Simulation summary

When thermal ALD of CoSi2 on Si-terminated CoSi2(111) from Co2(CO)8, then SiH3CH3 (doses: 10 Pa for 2 s then 100 Pa for 10 s, with 5 s purges) is calculated with a mean-field microkinetic model on optB88-vdW//rev-vdW-DF2 (worse than guessing on published processes) (remark: this model missed its lab check; growth from the precursor alone may be false; the model has no sink for the precursor's carbon, so any that stays limits growth; saturation is unsure, as dense layers rebuild the surface; self-limited growth, with solid C favoured), the net areal density of Co atoms added per cycle at 300 °C is 0.54 atoms/nm² and the net areal density of Si atoms added per cycle at 300 °C is 0.95 atoms/nm².

We ran a mean-field microkinetic model on optB88-vdW//rev-vdW-DF2 (worse than guessing on published processes) on thermal ALD of CoSi on Co/Si-terminated CoSi(100) using Co2(CO)8 and then Si3H8 (doses: 10 Pa for 2 s then 100 Pa for 10 s, with 5 s purges) (remark: this model missed its lab check; growth from the precursor alone may be false; the model has no sink for the precursor's carbon, so any that stays limits growth; unlimited, CVD-like growth from an endless supply of gas, off the film's composition, with solid C favoured) and found that its net areal density of Co atoms added per cycle at 200 °C is 7.1 atoms/nm², its net areal density of Si atoms added per cycle at 200 °C is 14 atoms/nm², its net areal density of Co atoms added per cycle at 300 °C is 4800 atoms/nm², its net areal density of Si atoms added per cycle at 300 °C is 9600 atoms/nm², its net areal density of Co atoms added per cycle at 400 °C is 160000 atoms/nm² and its net areal density of Si atoms added per cycle at 400 °C is 310000 atoms/nm².